First-principles data

Hf2TiGe2 in P4/mbm was studied in PBEsol+DMFT, where its largest lasting moment of a d shell in the paramagnet equals 0.360 μB, its largest instantaneous moment of a d shell equals 1.653 μB and its mass enhancement of the quasiparticles equals 1.187.